First-principles data

Hf₃NbAl₈ [No. 8], zinc replacing aluminum (site 2 of 4), 1 out of 24
functional: HSE06
substitutional energy: -0.21 eV

X1-Lu₂SiO₅, niobium replacing lutetium (site 2 of 2), 1 out of 8
functional: r2SCAN+D3(BJ)
substitutional energy: 4.81 eV

2H-SiC [No. 186], selenium replacing silicon, 1 out of 18
functional: r2SCAN
substitutional energy: 6.61 eV

SrZrCu₁₀ [No. 47], silver replacing copper (site 2 of 5), 1 out of 20
functional: PBEsol
substitutional energy: -0.06 eV